With r2SCAN+rVV10//rev-vdW-DF2, we obtain for CF3C(O)CC(CF)O* dissociation to CF2C(O)CC(CF)O* + F* at the (111) surface of copper (remark: not checked against measurements) a ΔrE for separately adsorbed species of 0.44 eV.

Calculations on an O atom (bonded to 2 In and 2 Ga at 1.92 to 2.28 Å) in amorphous In-Ga-Zn oxide (In:Ga:Zn = 2:2:1) (defect-free, quenched sample 4) with r2SCAN (remark: such values missed their lab check; a learned potential made the glass; the sign means little, as η is near 1) yield a ¹⁷O quadrupolar coupling constant C_Q of 2.43 MHz and an EFG tensor asymmetry of 0.97.